First-principles data

ordered Ba0.5Sr0.5TiO3 in Cm, no. 8
functional: HSE06
calculated largest spacing between adjacent energy levels near the Fermi level: 3.782 eV
calculated E_gap (HOMO-LUMO): 3.782 eV
measured: Ba0.5Sr0.5TiO3 (alloy, Pm-3m): optical gap = 3.96 eV (film)

Ge3N4 (germanium nitride) in I-43d, no. 220, sulfur-on-nitrogen substitution, 1 of 16 replaced
functional: PBE
calculated largest spacing between adjacent energy levels near the Fermi level: 0.852 eV
calculated E_gap (HOMO-LUMO): 0.000 eV